Calculated properties

According to DFT (r2SCAN), C in an interstitial position in full-Heusler Fe<sub>2</sub>VAl has a change in cell volume induced by one extra carbon atom of 9.3 Å³ and a C-induced change in net cell magnetic moment (one atom added) of 0.11 μ_B.
At the DFT (r2SCAN) level, C in an interstitial position in cubic Y<sub>6</sub>Pd<sub>16</sub>In<sub>7</sub> intermetallic (space group Fm-3m) shows a change in cell volume induced by one extra carbon atom of -7.1 Å³ and a C-induced change in net cell magnetic moment (one atom added) of 0.00 μ_B.